Calculated properties

Pd6InPo2 in P4mm, (001) surface
functional: PET-MAD, on a structure that it relaxed and DFT didn't
adsorption energy of C by a learned potential, which relaxed the structure: 2.99 eV
adsorption energy of CO by a learned potential, which relaxed the structure: -0.95 eV
adsorption energy of C less that of CO by a learned potential, which relaxed the structure: 3.94 eV

Pt2InSn in Pmmn, (001) surface
functional: PET-MAD, on a structure that it relaxed and DFT didn't
adsorption energy of C by a learned potential, which relaxed the structure: 4.21 eV
adsorption energy of CH3 by a learned potential, which relaxed the structure: 0.58 eV
adsorption energy of C less that of CH3 by a learned potential, which relaxed the structure: 3.63 eV

YPt6B2 in R-3m, (0001) surface
functional: learned potential, on a structure that it relaxed and DFT didn't
adsorption energy of C by a learned potential, which relaxed the structure: 3.53 eV
adsorption energy of CH3 by a learned potential, which relaxed the structure: 0.20 eV
adsorption energy of C less that of CH3 by a learned potential, which relaxed the structure: 3.33 eV

As₃Mo₂(1 0 0) slab in C2/m
functional: PET-MAD, on a structure that it relaxed and DFT didn't
adsorption energy of C by a learned potential, which relaxed the structure: 2.77 eV
adsorption energy of O by a learned potential, which relaxed the structure: 0.58 eV
adsorption energy of C less that of O by a learned potential, which relaxed the structure: 2.19 eV